First-principles data

Crystal & Case & Theory & Remark & Nuclear quadrupole coupling constant C_Q of ⁷¹Ga [MHz] \\
\hline
amorphous InGaZnO4 & Ga atom (bonded to 4 O at 1.81 to 1.86 Å), defect-free, quenched sample 8 & r²SCAN with semicore states & such values missed their lab check; a learned potential made the glass; the sign means little, as η is near 1 & -16.0 \\